Calculated properties

diamond cubic Si (Fd-3m), interstitial Fe next to interstitial H, charge 0, spin 3/2, about Cs symmetry, nucleus: Si with 4 Si at 2.36 to 2.39 Å and 1 Fe at 2.88 Å, 2.88 Å from the atom with the most spin, mean of 2 alike
functional: HSE06
remark: the isotropic part lacks core polarization
smallest-magnitude principal value of the ²⁹Si hyperfine tensor: -7.96 MHz
²⁹Si principal hyperfine coupling constant (intermediate in magnitude): -8.60 MHz
²⁹Si HF tensor principal value A_ii (largest in magnitude): -9.78 MHz